{"compound": "Mg3Sn", "space_group": "Pm-3m", "method": "MS2", "density of states within about 0.2 eV of the Fermi energy [states/eV per atom]": 0.394}
{"compound": "hexagonal SSeV", "space_group": "P-6m2", "system": "with the lattice vectors of NbSSe", "method": "LDA", "density of states within about 0.2 eV of the Fermi energy [states/eV per atom]": 0.846, "spin polarisation in the vicinity of the Fermi level [%]": -28.75, "max. atomic spin moment m_s [Bohr magnetons]": 0.621}
{"compound": "cubic AgCu2Sn", "space_group": "F-43m", "method": "LDA", "density of states within about 0.2 eV of the Fermi energy [states/eV per atom]": 0.217, "avg. Fermi velocity v_F [10⁵ m/s]": 12.20}
{"compound": "TiTaNb2N4", "space_group": "P3m1", "system": "+3% biaxial strain in the (0001) plane, other dimensions held", "method": "r²SCAN+D3(BJ)", "density of states within about 0.2 eV of the Fermi energy [states/eV per atom]": 0.312, "strain energy per atom [meV/atom]": 45.09, "mean in-plane stress σ_∥ (positive = tensile) [GPa]": 21.90}